DFT results

* cubic CuSe [Pa-3, cubic]: r2SCAN+rVV10 magnetization M 0.00 Bohr magnetons per atom
* alpha-GeS: HSE calculated bandgap 1.70 eV; vs experiment: band gap = 1.77 eV (B16)
* trigonal NaAg3Sc4S8 [P-3m1, trigonal]: r2SCAN+rVV10 magnetization M 0.00 Bohr magnetons per atom
* WOCl4 [P4]: an independent-particle absorption spectrum (r2SCAN+D4, shifted to HSE06's gap) independent-particle electronic dielectric constant 4.19, independent-particle birefringence Δn in the long-wavelength limit 0.283, static refractive index in the independent-particle approximation 2.05, calculated absorption onset offset E_onset − Eg 0.17 eV
* cubic K3AsO3 [P2_13, cubic], temperature: 300: Boltzmann equation in r2SCAN directionally averaged lattice contribution to the thermal conductivity at 300 K (DFT, r2SCAN) 0.71 W m⁻¹ K⁻¹, κ_lat along the lowest-conductivity axis (T = 300 K, BTE, r²SCAN) 0.71 W m⁻¹ K⁻¹, max/min LTC anisotropy at 300 K (DFT-r2SCAN + BTE) 1.00, mean relative spectral width of the phonon modes at 300 K from Boltzmann transport theory at the r²SCAN level 5.5 %, r2SCAN BTE coherent share of κ_lat at 300 K 44 %
* monoclinic SnGeS3 [Cc, monoclinic]: r2SCAN+rVV10 lowest zone-center optical phonon frequency 58 cm-1, highest phonon frequency 433 cm-1
* NaCuMnS2 [P3m1]: r2SCAN+rVV10 atomic volume 17.9 Å³/atom
* cubic K3CuI4 [I-43m, cubic]: r2SCAN+rVV10 atomic volume 35.7 Å³/atom
* cubic V14OsSb [Pm-3m, cubic]: a learned potential, at 300 K with vibrations, on a structure that the potential relaxed and DFT didn't V(300 K) from an ML potential including phonons 14.06 Å³/atom
* SrAcSn2O6 [Imm2]: GGA-PBE crystal density 7.20 g/cm³, signed distance to the hull of all other phases (positive above) 94 meV per atom, energy of cohesion 5.28 eV/atom, density of states at the Fermi energy 0.10 per eV per atom
* orthorhombic LaYAg [Pnma, orthorhombic]: r²SCAN crystal density 6.29 g/cm³, signed distance to the hull of all other phases (positive above) 53 meV per atom, energy of cohesion 3.80 eV/atom, density of states at the Fermi energy 1.00 per eV per atom
* tetragonal Au2Zn2Sn [I4/mmm, tetragonal]: r²SCAN magnetization M 0.00 Bohr magnetons per atom